Crystal  Symmetry  Method  Remark  Maximum zone-center phonon frequency (no LO-TO splitting) [cm⁻¹]
PdPtGe  P6₃mc  PET-OMAD-S (machine-learned potential)  without LO-TO splitting  231